Rb3Bi2Cl9 in P321
functional: r2SCAN shifted to the HSE06 gap + SOC
onset of direct absorption at 1 per μm: 2.97 eV
calculated onset above band gap: 0.16 eV
onset of direct absorption at 10 per μm: 3.17 eV
direct absorption at 589 nm: 0.00 per μm
efficiency of an ideal solar cell 0.5 μm thick by direct absorption: 4.7 %